CdMgO2 (space group I-42d, No. 122) by r2SCAN => mean Bader basin volume (Mg) 5.1 Å³, mean Bader basin volume (Cd) 17.2 Å³, mean Bader basin volume (O) 16.5 Å³
Zn2Sc3La (space group P4/mmm, No. 123) by r2SCAN => mean Bader basin volume (La) 35.1 Å³, mean Bader basin volume (Sc) 15.2 Å³, mean Bader basin volume (Zn) 26.8 Å³
SrTa2V2O11 (space group Cm) by r2SCAN => mean Bader basin volume (Sr) 17.3 Å³, mean Bader basin volume (Ta) 9.1 Å³, mean Bader basin volume (V) 7.7 Å³, mean Bader basin volume (O) 16.5 Å³
Bi4O9B2 (space group P21/c, No. 14) by r2SCAN => mean Bader basin volume (Bi) 18.7 Å³, mean Bader basin volume (B) 1.5 Å³, mean Bader basin volume (O) 14.1 Å³
RhTi4Hf (space group C2/m, No. 12) by r2SCAN => mean Bader basin volume (Hf) 18.3 Å³, mean Bader basin volume (Ti) 14.4 Å³, mean Bader basin volume (Rh) 27.0 Å³
Sc3SiC (space group Pm-3m) by r2SCAN => mean Bader basin volume (Sc) 11.4 Å³, mean Bader basin volume (Si) 35.5 Å³, mean Bader basin volume (C) 16.6 Å³
Co6MoTa (space group P-6m2, No. 187) by r2SCAN => mean Bader basin volume (Ta) 12.5 Å³, mean Bader basin volume (Mo) 13.2 Å³, mean Bader basin volume (Co) 11.4 Å³
AuRhFe2 (space group I4/mmm, No. 139) by r2SCAN => mean Bader basin volume (Fe) 10.8 Å³, mean Bader basin volume (Rh) 16.2 Å³, mean Bader basin volume (Au) 18.3 Å³
Zn3Pt4Ni (space group I4/mmm, No. 139) by r2SCAN => mean Bader basin volume (Ni) 10.2 Å³, mean Bader basin volume (Pt) 17.8 Å³, mean Bader basin volume (Zn) 10.0 Å³
antiperovskite AlLu3C by r2SCAN => mean Bader basin volume (Lu) 16.5 Å³, mean Bader basin volume (Al) 38.3 Å³, mean Bader basin volume (C) 17.1 Å³
NpPb2KBr8 (space group P2/m, No. 10) by r2SCAN+U => mean Bader basin volume (K) 21.9 Å³, mean Bader basin volume (Pb) 26.4 Å³, mean Bader basin volume (Np) 22.4 Å³, mean Bader basin volume (Br) 43.1 Å³
NpKO4 (space group P21/c, No. 14) by r2SCAN => mean Bader basin volume (K) 20.9 Å³, mean Bader basin volume (Np) 13.8 Å³, mean Bader basin volume (O) 16.9 Å³